First-principles data

RPBE//rev-vdW-DF2 gives the dissociation of Mo(acac)3* into Mo(acac)2* and acac* on Mo(110) with 24.0 preadsorbed B atoms per nm² (1.75 nm² cell, acac: acetylacetonate) (remark: the search may have missed a lower arrangement of the layer; DFT didn't follow the whole path; it binds differently on the clean surface) an energy of the transition state less that on the clean surface, both relative to the gas of 1.34 eV.
RPBE//rev-vdW-DF2 predicts that the reaction Co(CH2CHCH2)(CO)3* → Co(CH2CHCH2)(CO)2* + CO* on Si-terminated CoSi2(111) precovered with 8.1 H per nm² (1.49 nm² cell) (remark: the layer has a lower arrangement that the search missed; it binds differently on the clean surface) has an energy of the transition state less that on the clean surface, both relative to the gas of -0.53 eV.
rev-vdW-DF2 gives the reaction Ir(C2H4)2(Cp)* → Ir(C2H4)(Cp)* + C2H4* on Ir(211) precovered with 7.7 NH per nm² (simulation cell of 1.82 nm² in the surface plane) (remark: this method missed its lab check on clean surfaces' barriers; the barrier may be too high, as the path starts above the reactants' lowest state; the clean surface was searched harder than the layer; DFT didn't follow the whole path; the clean surface's value is doubtful) an energy of the transition state less that on the clean surface, both relative to the gas of 4.05 eV.
r2SCAN+rVV10//rev-vdW-DF2 gives the decomposition of surface-bound RhCl(PF3)2 to surface-bound Rh(PF3)2 and Cl on Rh(211) with 7.3 coadsorbed CO per nm² (simulation cell of 1.78 nm² in the surface plane) (remark: the same calculation in rev-vdW-DF2 missed its lab check on clean surfaces' barriers; the slab's lower magnetic state isn't used; the clean surface's value is doubtful) an energy of the transition state less that on the clean surface, both relative to the gas of 1.09 eV.
RPBE//rev-vdW-DF2 gives the surface reaction SiCl3_ad → SiCl2_ad + Cl_ad on Si-terminated NiSi2(111) in the presence of 7.8 coadsorbed O per nm² (simulation cell of 1.15 nm² in the surface plane) (remark: the layer has a lower arrangement that the search missed; the surface itself rearranges; counts from the reactant's rearranged layer; the search may have missed a lower arrangement of the layer; may include a further rebuilding of the surface) an energy of the transition state less that on the clean surface, both relative to the gas of 0.19 eV.
r2SCAN+rVV10//rev-vdW-DF2 gives SiH3N(CH3)2* → SiH2N(CH3)2* + H* on a NiSi(111) slab (Ni/Si-terminated) with a preadsorbed EtCp coverage of 1.9 nm⁻² (simulation cell of 1.54 nm² in the surface plane) (remark: the same calculation in rev-vdW-DF2 missed its lab check on clean surfaces' barriers; the saddle has no imaginary mode on a rigid slab; the saddle is mainly another motion than the bond's breaking; the clean surface's cell may differ in width; the clean surface's value is doubtful) an energy of the transition state less that on the clean surface, both relative to the gas of 0.54 eV.
RPBE//rev-vdW-DF2 predicts that the reaction Ru(EtCp)(dmpd)* + O* → Ru(CH3C(CH)CHC(CH2)CH3)(EtCp)* + OH* on Ru(10-15) precovered with 5.9 O per nm² (1.69 nm² cell, dmpd: 2,4-dimethylpentadienyl) (remark: the barrier may be far too high, as the path may not begin at the reactant's lowest pose; the layer rearranges into a higher form than its reference, and a lower one may exist; the search may have missed a lower arrangement of the layer; the clean surface's cell may differ in width; it binds differently on the clean surface) has an energy of the transition state less that on the clean surface, both relative to the gas of 3.97 eV.
RPBE//rev-vdW-DF2 predicts that the reaction Ni(dmap)2* → Ni(CH3N(CH3)CH2C(CH3)O)(dmap)* + H* on Al/Ni-terminated NiAl(110) precovered with 2.4 CH3 per nm² (1.64 nm² cell, dmap: 1-dimethylamino-2-propoxide) has an energy of the transition state less that on the clean surface, both relative to the gas of 0.37 eV.
optB88-vdW//rev-vdW-DF2 predicts that the reaction SiH3N(CH3)2* → N(CH3)2* + SiH3* on Si-terminated tetragonal MoSi2(112) precovered with 4.0 N(CH3)2 per nm² (1.24 nm² cell) (remark: the same calculation in rev-vdW-DF2 missed its lab check on clean surfaces' barriers; the surface itself rearranges; DFT didn't follow the whole path; it binds differently on the clean surface) has an energy of the transition state less that on the clean surface, both relative to the gas of 2.17 eV.